Compound & Case & Theory & Remark & ΔE$_{ads}$ relative to the clean surface (positive = weaker adsorption) [eV] \\
\hline
Mo((CH3)3CN)2(N(CH3)2)2 adsorbed on Mo(321) precovered with 5.4 Al per nm² & supercell area of 1.67 nm² & RPBE//rev-vdW-DF2 & the same calculation in rev-vdW-DF2 missed its lab check on clean surfaces; an adsorbed state may be short-lived & 1.71 \\
O$_2$ on O-precovered Ru(10$\bar{1}$5) (8.9 O/nm²) & supercell area of 1.35 nm² & RPBE//rev-vdW-DF2 & the same calculation in rev-vdW-DF2 missed its lab check on clean surfaces; the layer rearranges into a higher form than its reference, and a lower one may exist; an adsorbed state may be short-lived; it may split as it lands; the search may have missed a lower arrangement of the layer & 1.53 \\